Calculated properties

[HSEsol] MoPt (Pmma): average DOS within approximately ±0.2 eV of the Fermi level = 0.439 states/eV per atom, average Fermi velocity = 5.610 10⁵ m/s
[hybrid DFT (HSE06)] Ru3CuAl8 (Immm), (010) face, 4.2 Å film: average DOS within approximately ±0.2 eV of the Fermi level = 0.126 states/eV per atom
[rev-vdW-DF2] Se, thin film exposing the (001) face, about 11 Å thick, with Te for the outermost Se (remark: doubtful: the cells may differ in a second way, such as a distortion that only some of them made, so their differences needn't come from the stated change): average DOS within approximately ±0.2 eV of the Fermi level = 0.383 states/eV per atom
[rev-vdW-DF2] AuCu (I41/amd): average DOS within approximately ±0.2 eV of the Fermi level = 0.291 states/eV per atom, average Fermi velocity = 11.14 10⁵ m/s
[r²SCAN+SOC] LaRuNAs (P4/nmm), (100) face, 4.0 Å film: average DOS within approximately ±0.2 eV of the Fermi level = 0.631 states/eV per atom
[SOGGA] MnNi3Ga (C2/c), (110) face, 7.8 Å film: average DOS within approximately ±0.2 eV of the Fermi level = 0.882 states/eV per atom, degree of spin polarisation around EF = -8.12 %, maximum atom-resolved spin moment = 3.523 μB
[hybrid DFT (HSE06)] Ti2NbAl9 (Immm), (001) face, 5.7 Å film: average DOS within approximately ±0.2 eV of the Fermi level = 0.604 states/eV per atom
[hybrid DFT (HSE06)] CaRuP (P4/nmm), (100) face, 12.1 Å film: average DOS within approximately ±0.2 eV of the Fermi level = 0.423 states/eV per atom
[hybrid DFT (HSE06)] TiNi5Cu2 (I4/mmm), (100) face, 5.4 Å film: average DOS within approximately ±0.2 eV of the Fermi level = 0.382 states/eV per atom
[mBEEF] Ti2FePt (P4/mmm), (110) face, 6.0 Å film: average DOS within approximately ±0.2 eV of the Fermi level = 0.757 states/eV per atom
[HISS] Hf2NbAg (P4/mmm), (110) face, 9.5 Å film: average DOS within approximately ±0.2 eV of the Fermi level = 0.782 states/eV per atom
[DFT (PBEsol)] NbRu3Ge2 (P4/mmm), (101) face, 11.4 Å film: average DOS within approximately ±0.2 eV of the Fermi level = 0.622 states/eV per atom